HSE predicts that L-SbOF in Pnma has a calculated bandgap of 4.27 eV.